First-principles data

r²SCAN+rVV10 run on PdS2O8 (C2/m, no. 12) finished: constant-volume specific heat capacity at 298 K = 0.578 kJ/(kg K)
r²SCAN and r²SCAN+rVV10 run on InCdPSe (R3m, no. 160) finished: highest polar longitudinal optical phonon frequency = 333 1/cm